Computed values

| Formula | Symmetry | Theory | Volume [Å³/atom] |
|---|---|---|---|
| C3 Ga3 Sc1 | P6_3/mmc | r2SCAN | 12.1 |
| C1 Se8 Si3 | C2 | PBEsol | 28.7 |